DFT results

Crystal; Space group; Method; Computed energy band gap [eV]
rhombohedral potassium barium iridium oxide (KBa3IrO6); #167; HSE; 1.58
monoclinic sodium titanium pyrophosphate; #14; HSE; 3.12
monoclinic Li3VSiO4(CO3); #11; r2SCAN+U; 1.82
monoclinic AgVOF4; #14; HSE; 3.29
orthorhombic francium chromium fluoride (FrCrF5); #62; r2SCAN+U; 1.25
monoclinic lanthanum cobalt gold nitride (La6CoAu2N); #14; r²SCAN; 0.00
monoclinic cesium thallium zinc fluoride (Cs2Tl2ZnF6); #12; r²SCAN; 3.95
rhombohedral rubidium neptunium oxide (Rb12NpO7); #148; HSE; 0.00
hexagonal Mn4AuGeC2; #187; r²SCAN; 0.00
monoclinic rubidium neptunium plutonium selenide (Rb3NpPu2Se6); #12; HSE; 1.87
orthorhombic rubidium gold niobium sulfide (Rb2AuNbS4); #70; HSE; 2.35
orthorhombic zinc beryllium iodide (ZnBeI4); #23; HSE; 4.08
tetragonal yttrium palladium silicide (Y2PdSi2); #127; HSE; 0.00
tetragonal LaSeS; #129; HSE; 0.00
orthorhombic uranium americium sulfide (UAmS3); #62; HSE; 0.22
orthorhombic strontium gallium arsenide (Sr5Ga2As6); #55; HSE; 0.55
Sr2Bi2O5; Pnma; HSE; 3.20
rhombohedral BaMo2(PO4)3; #167; HSE; 0.00
triclinic C16H14N4O4; #2; HSE; 2.09
monoclinic intermetallic Pt2Ag3Au4; #12; r²SCAN; 0.00
rhombohedral potassium sodium iridium bromide (KNa2IrBr6); #146; HSE; 3.36
monoclinic intermetallic La3Ir2Sn4; #12; r²SCAN; 0.00
monoclinic barium zinc arsenide (BaZnAs); #12; HSE; 0.11
tetragonal mercury gallium aluminum selenide (HgGaAlSe4); #82; HSE; 2.07